DFT results

When KSbO3-type Bi3Cr3O11 is calculated with r2SCAN+U (remark: the magnetic order is undecided), the net magnetic moment μ is 0.29 Bohr magnetons per atom. We ran HSEsol on tetragonal CsInI4 (cesium indium iodide) (I4_1/a) and found that its net magnetic moment μ is 0.00 Bohr magnetons per atom. When Pb2GaO3Cl (R32) is calculated with HSE06+D3, the net magnetic moment μ is 0.00 Bohr magnetons per atom. We ran r2SCAN+D4 on La3YTe6 (R-3c) and found that its net magnetic moment μ is 0.00 Bohr magnetons per atom.